* Hf0.5Zr0.5O2-on-SiO2 dielectric stack on the (001) surface of silicon, Si atom (bonded to 4 O at 1.59 to 1.69 Å; 2.5 Å from the defect's centre; 0.9 Å into the amorphous SiO2 from the SiO2/Hf0.5Zr0.5O2 interface nearest the channel's lower face) at interstitial H (charge -1; 1.6 Å into the amorphous Hf0.5Zr0.5O2 from the SiO2/Hf0.5Zr0.5O2 interface nearest the channel's lower face) in a stack: r2SCAN ΔSCF on HSE06 geometries (remark: atoms' shifts narrowly missed their lab check; one small model of the interface; includes a wider rearrangement of the stack; the frozen core made Si's shifts 12% too large in test molecules; includes this model's interface dipole) Si 2p binding energy shift with respect to the average in the interior of defect-free silicon 3.79 eV
* Si4O5N2/Si(001), Si atom (bonded to 1 H at 1.50 Å and 3 Si at 2.32 to 2.36 Å; 4.6 Å from the defect's centre; 0.9 Å into the Si from the interface) at interstitial H (charge +1; 1.3 Å into the Si from the interface) in a stack: PBEsol ΔSCF on HSE06 geometries (remark: atoms' shifts narrowly missed their lab check; one small model of the interface; the frozen core made Si's shifts 12% too large in test molecules) Si 2p core-level shift relative to the same atom in the defect-free structure 0.25 eV, ΔEB^initial(Si 2p) vs. the same atom without the defect 0.27 eV, final-state component of the Si 2p CLS vs. the same atom in the defect-free cell -0.02 eV
* a-SiO2 on a-InGaZnO4 (model 2), Si atom (bonded to 1 H at 1.48 Å and 3 O at 1.62 to 1.64 Å; bonded to the added H; 0.8 Å into the amorphous SiO2 from the interface) at an O vacancy with added H (charge +1; 0.1 Å into the amorphous SiO2 from the interface) in a stack: PBEsol ΔSCF on HSE06 geometries (remark: atoms' shifts narrowly missed their lab check; one small model of the interface; includes a wider rearrangement of the stack; the frozen core made Si's shifts 12% too large in test molecules) Si 2p core-level shift relative to the same atom in the defect-free structure -0.11 eV, ΔEB^initial(Si 2p) vs. the same atom without the defect -0.11 eV, final-state component of the Si 2p CLS vs. the same atom in the defect-free cell 0.00 eV
* SiO2/Si(110), Si atom (bonded to 3 Si at 2.34 to 2.38 Å and 1 Sb at 2.62 Å; bonded to the added Sb; 1.0 Å into the Si from the interface) at a Si dangling bond (backed by two O and one Si) with Sb in place of the Si (charge 0; 1.7 Å into the amorphous SiO2 from the interface) in a stack: r2SCAN ΔSCF on HSE06 geometries (remark: atoms' shifts narrowly missed their lab check; one small model of the interface; the frozen core made Si's shifts 12% too large in test molecules) Si 2p core-level shift relative to the same atom in the defect-free structure -0.02 eV
* a-Hf0.5Zr0.5O2/a-SiO2 stack, Si atom (bonded to 1 H at 1.43 Å and 3 O at 1.60 to 1.64 Å; bonded to the added H; 3.0 Å into the amorphous SiO2 from the interface) at interstitial H (charge -1; 2.5 Å into the amorphous SiO2 from the interface) in a stack: HSE06 ΔSCF (remark: atoms' shifts narrowly missed their lab check; one small model of the interface; the frozen core made Si's shifts 12% too large in test molecules; not converged with the cell's size) Si 2p core-level shift relative to the same atom in the defect-free structure -1.01 eV
* rhombohedral LaAlO3 [R-3c], Si on Al's site next to a vacancy of O, charge +1, atom: Si with 5 O at 1.81 to 1.83 Å, part of the defect: PBEsol ΔSCF on r2SCAN geometries (remark: such values missed their lab check; the frozen core may make Si's shifts 10 to 20% too large) Si 2p BE shift referenced to the silicon-on-aluminum defect with charge +1 -0.91 eV
* layer of SiO2 on top of Si3N4, Si atom (bonded to 3 N at 1.60 to 1.68 Å; 2.1 Å from the defect's centre; 6.6 Å into the amorphous Si3N4 from the interface) at an N vacancy (charge 0; spin moment 1 μB; 6.2 Å into the amorphous Si3N4 from the interface) in a stack: PBEsol ΔSCF on HSE06 geometries (remark: atoms' shifts narrowly missed their lab check; one small model of the interface; the mean of any spin-split line; the frozen core made Si's shifts 12% too large in test molecules) Si 2p core-level shift relative to the same atom in the defect-free structure -0.52 eV